Calculated properties

[r2SCAN meta-GGA] orthorhombic In2Au3Pd6Sb (Immm): lattice parameter along the a axis = 4.353 Å, lattice parameter b = 7.190 Å, c = 12.98 Å, ρ = 12.93 g/cm3, mean NN distance = 2.748 Å, shortest interatomic distance = 2.693 Å
[GGA-PBEsol] cubic ZnPdRhFe (F-43m), Mn_Fe center, 1/8 substitution: lattice parameter along the a axis = 5.976 Å, average distance from the dopant site to its 8 nearest neighbors = 2.614 Å, relative variation of the volume per atom = 0.290 %
[r2SCAN meta-GGA] monoclinic Zn7CdTe8 (Cm), Al_Zn center (site 6 of 7), 1/21 substitution: lattice parameter along the a axis = 7.596 Å, lattice parameter b = 4.379 Å, c = 28.60 Å, average distance from the dopant site to its 4 nearest neighbors = 2.692 Å, relative variation of the volume per atom = 0.906 %
[r2SCAN meta-GGA] monoclinic Y2C3N6 (C2/m), Lu_Y center, 1/8 substitution: lattice parameter along the a axis = 14.27 Å, lattice parameter b = 3.765 Å, c = 5.212 Å, average distance from the dopant site to its 7 nearest neighbors = 2.386 Å, relative variation of the volume per atom = -0.724 %